Crystal, System, Method, Remark, Result
formation of [Cu(C3H3NS)(H2O)5]²⁺ from [Cu(H2O)6]²⁺ and C3H3NS in aqueous solution with release of H2O, "ligand, in any protonation state: thiazole", r²SCAN-D4/SMD//B3LYP-D4 with no outer waters, the same calculation in ωB97M-V/SMD missed its lab check; the method's mean absolute error on like measurements is 8.8 log units, log10 of the binding constant at 25 °C 3.0
Si4O5N2 glass, "reaction Si-N + HF → Si-F + H-N of one molecule with one Si-N bond, at one 1.71 Å bond picked as typical, with the attacked Si bonded to 1 O and 3 N, and the leaving N to 3 Si at angles of 113° and 119° to the bond", r²SCAN+rVV10, "barely checked against measurements; a learned potential made the glass; probably about 0.2 eV too low, to judge by coupled cluster on molecules; the attacked bond doesn't fully break", transition-state energy (relative to the free gas and the empty glass) 1.02 eV; activation barrier (from the molecule's lowest state beside the bond) 1.55 eV
gas-phase dissociative electron attachment e⁻ + ZnMe(tBu) → ZnMe + tBu⁻, -, PBE0-D3(BJ)//ωB97X-D3(BJ), not checked against measurements, thermochemical threshold energy at 0 K 2.61 eV
MgSiO3 glass, "reaction Mg-O + H2O → Mg-OH + H-O of one molecule with one Mg-O bond, at one 1.91 Å bond picked for a low transition state, with the attacked Mg bonded to 5 O, and the leaving O to 1 Si and 2 Mg at angles of 88° and 170° to the bond, with the molecule beside it, before it reacts", r²SCAN+rVV10, a learned potential made the glass; other bonds change too, distance from the attacked Mg to the leaving O 1.90 Å; distance from the attacked Mg to the molecule's O 3.27 Å; distance from the molecule's O to the transferred H 1.00 Å; distance from the leaving O to the transferred H 2.47 Å
a-In-Ga-O (cation ratio In:Ga = 1:1), "O atom (bonded to 3 Ga at 1.82 to 1.93 Å), defect-free, quenched sample 1", LAK on r²SCAN geometries, such values missed their lab check; a learned potential made the glass, quadrupole coupling C_Q of ¹⁷O 4.94 MHz
InGaZnO4 in the amorphous phase, "In atom (neighbours O at 2.07, 2.11, 2.12, 2.15 and 2.24 Å; nearest metal Zn at 3.02 Å; 4.77 Å from the defect) at an O vacancy (charge +1; the missing O was bonded to 1 In and 3 Ga; nearest metals Ga at 2.0 Å, Ga at 2.3 Å, Ga at 2.4 Å, In at 2.5 Å and Ga at 3.7 Å)", LAK on r²SCAN geometries, a learned potential made the glass; it may ionize in a larger cell; this form is never the stable one in HSE06, net s spin on the atom (in its PAW sphere) 0.009 electrons; net p spin on the atom (in its PAW sphere) 0.002 electrons; net d spin on the atom (in its PAW sphere) 0.000 electrons
Si(nPr)(OMe)3 adsorbed on bare Cu2O(111), "coverage 0.81 per nm², intact", ωB97M-V//r²SCAN+rVV10, not checked against measurements, adsorption energy (negative if bound) -2.50 eV
gaseous Se(NMe2), name: (dimethylamido)selenium, ωB97M-V//ωB97X-D3(BJ), -, Se 4p share of the extra electron's orbital in the relaxed anion 80 %; N 2p share of the extra electron's orbital in the relaxed anion 13 %; root-mean-square radius of the extra electron's orbital in the relaxed anion 1.8 Å
gas-phase dissociation GeMe(SiH3) → Ge(SiH3) + CH3, -, PBE0-D3(BJ)//ωB97X-D3(BJ), not checked against measurements, bond dissociation energy at 0 K 2.60 eV
aqueous reaction between HF and the [SiH2(BH3)(SiH2OH)]⁻ anion yielding SiH2F(OH) and [SiH3(BH3)]⁻, "undissociated molecules at 1 mol/L in pure water, no explicit solvent", ωB97M-V/SMD//B3LYP-D4, "ωB97M-V favors borates' fluorination far too much, to judge by measurements; the continuum hydrates HF too weakly; continuum solvation is poor at so high a charge", Gibbs energy of reaction at 25 °C -147.7 kJ/mol; electronic energy of reaction -141.1 kJ/mol
amorphous SiO2 with 4.1 OH per nm², "tricarbonyl(1,3-cyclohexadiene)ruthenium adsorbed on a full inhibitor layer of acetic acid (bound by AcOH + OH* → C2H3O2* + H2O; 3.4 per nm²), less one molecule per cell,, 1.45 nm² cell, gas at 10 Pa", transition-state theory on HSE06-D3(BJ)//r²SCAN+rVV10, not checked against measurements; one patch of a glass that a learned potential made; the slab has a lower form; with estimated vibrations, "log10 of the equilibrium fractional coverage by the intact molecule, ignoring reactions (250 °C) -8.3"
Ruddlesden-Popper Sr2TiO4 with 1 La_Sr + 1 Na_Sr in a supercell of 4 formula units, "lowest arrangement found, stress-free, space group Cm", r²SCAN+rVV10, not checked against measurements, theoretical band gap 2.5 eV